* tetragonal Y2NBi (P4/nmm, No. 129), applied [100]–[001] shear of +6.75%: HSE06 calculated band gap E_g 0.00 eV
* rhombohedral Sc2S2Se (R-3m, No. 166): HSE06+D3 ρ_calc 3.396 g/cm³, mean nearest-neighbour distance 2.546 Å, unit-cell parameter a 3.779 Å, c-axis length 27.64 Å, mean bond length between the Sc site and its 6 nearest neighbours 2.655 Å